Calculated properties

Crystal; Symmetry; Method; Static dielectric constant ε0
Ta2N3F; C2/m, no. 12; DFT-r2SCAN; 25.9
Ba3Sc2O5I2; I4/mmm, no. 139; DFT-r2SCAN; 16.0
NaLuO2; I41/amd, no. 141; DFT-r2SCAN; 18.5
CsAlSe2; C2/c; DFT-r2SCAN; 7.3
Ba2Cu2O3; C2/m, no. 12; DFT-r2SCAN; 10.0
KGe2N3; Cmc21, no. 36; DFT-r2SCAN; 9.9
ScO(OH); Cmc21; r²SCAN+rVV10; 11.2